formula	space group	case	functional	remark	result
wurtzite gallium nitride	P63mc	Ca dopant on a Ga site paired with a Be dopant on a Ga site (Ca_Ga–Be_Ga), most favourable atomic arrangement for each defect charge	DD-r2SCAN	not checked against measurements	lowest principal elastic dipole moment at charge -1 and EF = Ev (positive sign: defect expands the lattice) 3.8 eV; middle principal elastic dipole moment at charge -1, Fermi level at VBM (sign convention: positive expands the crystal) 4.8 eV; P1 in the -1 charge state for EF = Ev (elastic dipole principal values ordered P1 ≥ P2 ≥ P3, positive for dilatation of the crystal) 6.3 eV
gaseous CaCl	-	name: calcium monochloride	binary-encounter-Bethe (BEB) theory on Hartree-Fock orbitals with an ωB97M-V threshold	this method missed its lab check	maximum of the total ionization cross section σ_ion(E) for electron collisions 8.35 Å²
anatase (titanium dioxide)	-	N dopant on an O site (N_O), total spin moment of 0 μB in the +1 charge state and 1 μB in the 0 charge state, with a metastable structure in the +1 charge state	HISS + one-dimensional multiphonon theory with HSE06 coupling	one charge is never the lowest (negative U); a lower electronic state was found; the host also self-traps holes; such values missed their lab check badly, and real capture can be far faster	direct multiphonon hole capture cross-section at room temperature, charge state 0 4.6e-15 cm²
the aqueous cleavage of the Si-O bond of Si(OH)3-OH by F⁻	-	6 further explicit waters, etchant at 1 mol/L, associative path	ωB97M-V/C-PCM//B3LYP-D4	this method missed its lab check; the change with temperature is unreliable	log10(k_Eyring/s⁻¹) per bond at 80 °C with 1 mol/L etchant 2.4
amorphous InGaZnO4 with a surface OH density of 6.9 nm⁻²	-	band of the rock of CH2 bonded to C and Zn (mixed with the rock of CH3 bonded to C; one mode per cell) at the reacting site before the step O-H* + O-ZnEt* → (O)2Zn* + C2H6 (earlier: ZnEt2 binds at O-H and loses Et as C2H6), 1.2 nm² surface cell	r2SCAN+rVV10	such values missed their lab check in r2SCAN+rVV10; one small patch, and a learned potential made the glass	harmonic frequency ω 637 cm^-1; harmonic freq. (deuterated, H → D) 485 cm^-1
HCOOH* → CHOH* + O* on Mo(321) precovered with 7.2 Cl/nm²	-	supercell area of 1.11 nm²	harmonic transition-state theory on optB88-vdW//rev-vdW-DF2	the same calculation in rev-vdW-DF2 missed its lab check on clean surfaces' barriers; the layer rearranges into a higher form than its reference, and a lower one may exist; any barrier to entering the layer is left out	log10 of the reactive sticking coefficient at 300 °C, neglecting site blocking by the layer 0.0
amorphous GaZnO_x (Ga/Zn = 1/1)	-	O atom (bonded to 2 Ga and 1 Zn at 1.84 to 1.94 Å), pristine, quenched model 7	LAK on r2SCAN geometries	such values missed their lab check; a learned potential made the glass	¹⁷O quadrupolar coupling constant C_Q 3.71 MHz
monoclinic zirconium dioxide	-	Au dopant on a Zr site (Au_Zr), total spin moment of 1 μB in the -2 charge state and 0 μB in the -3 charge state, with a metastable structure in the -2 charge state	r2SCAN meta-GGA	it has rearranged away from the named sites; one vibration describes it poorly; such barriers missed their lab check, and real ones can be far lower	classical barrier for electron capture at charge state -2 (configuration-coordinate diagram) 0.12 eV; Marcus-theory energy barrier to electron capture, initial charge -2 0.04 eV
Hf0.5Zr0.5O2:Sn (Pca2₁, Sn on 6.25% of cation sites)	-	+2% biaxially strained (001) film, disorder represented by a single Hf15Zr15Sn2O64 SQS, concerted polarization flip, polar and spacer layers exchanging roles	DFT (PBEsol)	the same calculation in r2SCAN+rVV10 missed its lab check; real films switch at far lower fields	theoretical intrinsic coercivity from the steepest slope of the polarization-reversal path, forward 27.8 MV/cm; Ec,int from the path's maximum slope, backward direction 32.5 MV/cm
rearranged form of amorphous HfO2 with F, then modified (O replaced by 2 F: 3.3 per nm²)	-	recoil ejection of HfF from the surface, kick along the outward normal to the group HfF as a whole, which has 6 Hf-F bonds to the surface and whose Hf lies 1.82 Å below the highest atom, 1.19 nm² cell at 0 K, one trajectory after a recoil of 15.9 eV	r2SCAN molecular dynamics	may be off, as the trajectory didn't conserve energy well; a learned potential made the glass	PE gain (t = 14.51 fs) 1.49 eV; PE gain (t = 26.91 fs) 3.51 eV; PE gain (t = 43.34 fs) 5.32 eV; PE gain (t = 65.4 fs) 5.29 eV; PE gain (t = 89.78 fs) 6.56 eV; PE gain (t = 115.8 fs) 8.17 eV
C	P63/mmc	graphitic structure, in shear on (10-10) along [-12-10], other stresses relaxed	optB88-vdW	past the first instability in r2SCAN+rVV10	shear force per unit deformed area at 1.4% shear strain 6.04 GPa; shear force per unit deformed area at 3.5% shear strain 15.0 GPa; shear force per unit deformed area at 7% shear strain 29.9 GPa; shear force per unit deformed area at 10.5% shear strain 44.3 GPa; shear force per unit deformed area at 14% shear strain 58.1 GPa; shear force per unit deformed area at 17.5% shear strain 70.9 GPa
hexagonal osmium (Os)	P63/mmc	vacancy-assisted K migration, occupying the Os lattice site, associated with a missing Os atom	r2SCAN meta-GGA	not checked against measurements	Em in the (001) plane 3.36 eV; upper bound on the 3D migration barrier 3.50 eV; energy of the highest solute–vacancy exchange transition state above the lowest-energy solute–vacancy pair 3.36 eV; solute–vacancy binding energy (positive = attractive) 1.73 eV
Ge(100)-(2×1) with coadsorbed OH and H (one pair per dimer, all OH along one edge of the dimer row)	-	band of the Ge-O stretch of OH bonded to Ge (3 modes per cell) at the reacting site before the step O-H* + MoO2Cl2 → O-MoO2Cl* + HCl, 1.3 nm² surface cell	r2SCAN+rVV10	-	mean bond length ⟨r⟩ of the stretching bonds 1.812 angstrom; Cartesian interatomic force constant along the bond 19.5 eV/Å²
pristine copper (111) substrate	-	surface Cu atom (bonded to 9 Cu, and to O of the adsorbate; 0.1 Å above the adsorbate-free surface's top heavy atom) beside intact adsorbed 2,2,6,6-tetramethyl-3,5-heptanedione (enol), surface coverage 0.67 nm⁻²	r2SCAN ΔSCF on r2SCAN+rVV10 geometries	its lab check passed, but had no case like this	EB(Cu 2p3/2) (EF = 0, calibrated to one experimental line) 932.47 eV; Cu 2p3/2 chemical shift referenced to the substrate's own Cu 2p3/2 line -0.33 eV; Cu 2p3/2 initial-state shift vs. the substrate line -0.44 eV; ΔBE_final(Cu 2p3/2) vs. substrate peak 0.11 eV
amorphous GaZnO_x (Ga/Zn = 5/1)	-	Ga atom (neighbours O at 1.92, 1.93, 2.01 and 2.09 Å; H at 1.55 Å; nearest metal Ga at 2.87 Å; 1.55 Å from the defect) at interstitial H (charge -1; as H on metal; nearest metals Ga at 1.6 Å, Ga at 2.3 Å, Ga at 2.6 Å, Ga at 3.0 Å and Ga at 3.2 Å)	r2SCAN ΔSCF	not checked against measurements; a learned potential made the glass; usually not the lowest form at this charge; without the cell's charged background, about 0.2 eV higher per unit of positive charge	gallium 2p core-level binding energy minus its mean value in the film without defects -0.42 eV
La2O3(0001) (hexagonal, hydroxylated, 10.0 OH/nm²)	-	surface O atom (bonded to 2 La, and to Zr of the adsorbate; 0.3 Å below the adsorbate-free surface's top heavy atom) beside the adsorbed product of the step O-H* + Zr(NMe2)4 → O-Zr(NMe2)3* + HNMe2, surface coverage 0.83 nm⁻²	HSE06 ΔSCF on r2SCAN+rVV10 geometries	its lab check passed, but had no case like this; one of several forms of this termination; the surface is metastable, as it has a lower form; the product may have lower forms; a little less sure, as it converged slowly	EB(O 1s) (adsorbate-free surface E_vac = 0, calibrated to one experimental line) 532.27 eV
OH-terminated α-cristobalite SiO2(101) with 4.9 OH nm⁻² as single silanols	-	reaction O-Si(OEt)3* + N2H4 → O-Si(OEt)2(NHNH2)* + EtOH (co-reactant's ligand exchange; following O-H* + Si(OEt)4 → O-Si(OEt)3* + EtOH; the grafted Si is bonded to one O of the surface), cell area 1.63 nm²	transition-state theory on rev-vdW-DF2//r2SCAN+rVV10	r2SCAN+rVV10 missed its lab check on barriers; a higher saddle may lie on the way; the products lie above the transition state	log10 of the barrier-crossing rate in s⁻¹ per vacant site from the gas phase at 100 °C and 1 Torr -4.4; log10 of the barrier-crossing rate in s⁻¹ per vacant site from the gas phase at 200 °C and 1 Torr -3.4; log10 of the barrier-crossing rate in s⁻¹ per vacant site from the gas phase at 300 °C and 1 Torr -2.7; log10 of the barrier-crossing rate in s⁻¹ per vacant site from the gas phase at 400 °C and 1 Torr -2.2; log10 surface reaction rate constant (s⁻¹, from the adsorbed state, 100 °C) -4.1; log10 surface reaction rate constant (s⁻¹, from the adsorbed state, 200 °C) -0.9
zinc-blende InP	F-43m	Cu on In's site, net spin 1 μB at charge -1 and 0 μB at charge -2	HSE06 hybrid DFT	such energies were too low in their lab check	vertical emission energy for radiative electron capture at charge state -1 0.55 eV; vertical defect-to-conduction-band transition energy, initial charge -2 0.80 eV; Eem for hole capture at q = -2 (vertical, if radiative) 0.55 eV; vertical hole photoionization energy of the defect in charge state -1 0.80 eV
4-atom Sb cluster on the Co(0001) surface	-	adsorption only, no surface reaction	r2SCAN+rVV10	this method missed its lab check; a larger cell may hold a lower, longer shape	energy of the heaped or upright form relative to the flat-lying form 2.96 eV
the reaction SiH4* → SiH3* + H* on Si-terminated MnP-type RhSi(011) (axes b < a < c) precovered with 8.8 Cl per nm²	-	1.58 nm² cell	harmonic transition-state theory on RPBE//rev-vdW-DF2	the saddle is mainly another motion than the bond's breaking; the reactant is unbound in this method, so this means little	log₁₀ of the forward rate constant kf (s⁻¹) at 200 °C 0.0; log₁₀ of the forward rate constant kf (s⁻¹) at 300 °C 1.8; log₁₀ of the forward rate constant kf (s⁻¹) at 400 °C 3.1
gaseous Mo(O)H2	-	name: dihydridooxomolybdenum	binary-encounter-Bethe (BEB) theory on G0W0 levels//ωB97X-D3(BJ)	not checked against measurements	total ionization cross section at an incident electron energy of 10 eV 0.0292 Å²; total ionization cross section at an incident electron energy of 12 eV 0.385 Å²; total ionization cross section at an incident electron energy of 15 eV 1.41 Å²; total ionization cross section at an incident electron energy of 20 eV 3.26 Å²; total ionization cross section at an incident electron energy of 30 eV 5.50 Å²; total ionization cross section at an incident electron energy of 50 eV 7.16 Å²
Ru impurity at the Σ7 (321)[-111] symmetric tilt grain boundary of face-centered cubic Rh	-	one segregated atom for every 0.81 nm² of boundary	DFT (PBEsol)	the same calculation in r2SCAN missed its lab check	minimum segregation energy over all sites, relative to a substitutional site in bulk Rh (negative if bound) -0.03 eV
B diffusion along the coincidence interface of Cu(111) with Si-terminated 3C-SiC(111)	-	matched at 13:9 surface cells, rotated by 13.9°, SiC strained by -1.4% and -1.4%	RPBE	the same calculation in r2SCAN missed its lab check; an idealized interface	Em(B_i) along [-101] 1.19 eV; Em(B_i) along [1-21] 1.19 eV
Al(CH3)2* on acac-precovered Al3Sc(111) (mixed Al–Sc termination, 2.5 acac ligands/nm²)	-	2.03 nm² cell, acac: acetylacetonate	RPBE//rev-vdW-DF2	the same calculation in rev-vdW-DF2 missed its lab check on clean surfaces; the clean surface's cell may differ in width; it binds differently on the clean surface	adsorption energy difference from the bare surface (positive if weaker) -0.27 eV
V_O defect in the vicinity of the interface between a-Al2O3 and the (11-20) surface of ZnO	-	d = 4.2 Å from interface 1 into a-Al2O3, local coordination 3 × Al	r2SCAN meta-GGA	one site in one model; shallow levels aren't counted; a lower structure may be missing	stable charge state q for EF anywhere in the ZnO band gap 2 e
OOH adsorbed on Ru(0001) precovered with 1.3 hfac per nm²	-	1.59 nm² cell, hfac: hexafluoroacetylacetonate	rev-vdW-DF2	-	adsorbate net charge from Bader charge analysis -0.57 e; adsorption-induced work function shift Δφ 0.02 eV; ω_max of the adsorbate (harmonic) 3545 cm^-1
zinc-blende gallium arsenide	-	Ga monovacancy paired with a S dopant on an As site (V_Ga–S_As), most favourable atomic arrangement for each defect charge	HSE06 hybrid DFT	the spin is unsure	Fermi level above EV at which the stable charge state changes between 0 and -1, for a hydrostatic volume change of -1.5% 0.261 eV; Fermi level above EV at which the stable charge state changes between 0 and -1, for a hydrostatic volume change of +1.5% 0.277 eV; charge transition level ε(0/-1) relative to the VBM at +2% biaxial strain in the (001) plane, most favorable defect orientation 0.138 eV; ε(0/-1) − E_VBM for the lowest-energy orientation under [110] uniaxial stress at -1% strain 0.201 eV; ε(0/-1) − E_VBM for the lowest-energy orientation under [110] uniaxial stress at +1% strain 0.248 eV
hexagonal niobium disilicide (NbSi2)	P6222	freestanding 0.43-nm-thick (10-11)-oriented thin film, atomic layers: 11, termination: Si on both faces, as-cut spacing to next Si layer: 0.67 Å, temperature: 300 K, transport direction: [11-2-3]	PBEsol on rescaled r2SCAN geometries	not checked against measurements; the relaxation wasn't fully converged; functionals differ widely on its moments	conductance per unit width in the ballistic limit (Fermi energy shifted by -0.2 eV) 1.90 G₀/nm; conductance per unit width in the ballistic limit (Fermi energy shifted by -0.1 eV) 1.71 G₀/nm; conductance per unit width in the ballistic limit (Fermi energy shifted by +0.1 eV) 1.67 G₀/nm; conductance per unit width in the ballistic limit (Fermi energy shifted by +0.2 eV) 1.50 G₀/nm
C-doped cubic BN (F-43m) with 3.12% of the N sites substituted (2.7×10²¹ cm⁻³)	-	ordered doping, neutral -43m-symmetry centers, lattice parameters constrained to undoped r2SCAN values, excluding spin-orbit coupling	TASK on r2SCAN geometries	not checked against measurements; another form is close in energy, and other methods may prefer it	doped-to-undoped band velocity ratio at the Fermi surface, corrected for supercell band folding 0.93; Fermi-surface spectral weight of the unfolded band 71 %; contribution of carbon orbitals to the band on the Fermi surface (FS) 14 %; band weight on replaced host atom (undoped, at FS) 2.7 %
reaction AlH3(N(CH3)3)* → AlH3* + N(CH3)3* on Al-terminated Al3Ti(110) precovered with 7.1 CH3 per nm²	-	supercell area of 1.4 nm²	optB88-vdW//rev-vdW-DF2	the same calculation in rev-vdW-DF2 missed its lab check on clean surfaces' barriers; the layer has a lower arrangement that the search missed; the search may have missed a lower arrangement of the layer; the layer is metastable	Ea,app (from the gas-phase reactant) -0.62 eV; transition-state energy relative to that on the clean surface, both referenced to the gas phase 0.23 eV
theta-aluminum oxide	-	Mg dopant on an Al site paired with a Mg dopant on an Al site (Mg_Al–Mg_Al), most favourable atomic arrangement for each defect charge	DD-r2SCAN	the supercell may bias an open shell's anisotropy; not checked against measurements	biaxial strain coefficient of the formation energy, (001) plane, tensile strain positive, charge state q = 0 -272 meV/%; strain derivative of the defect formation energy under uniaxial tension along [100], charge state 0 -58 meV/%
silicon vacancy close to the interface between a SiO2 overlayer and 4H-SiC(11-20)	-	interface 1, 2.3 Å deep in SiC (4H polytype), site with C coordination number 4	HSE06 hybrid DFT	one site in one model; the defect moves or rebonds away from this site; this method missed its lab check; includes rebonding	vertical transition level for charge -1 to -2 above the VBM of 4H-SiC 3.73 eV; reorganization energy in the final charge state, q = -1 → -2 0.81 eV; vertical transition level for charge -2 to -1 above the VBM of 4H-SiC 2.19 eV; reorganization energy in the final charge state, q = -2 → -1 0.73 eV; mass-weighted distortion ΔQ (-1/-2) 10.7 amu^½ Å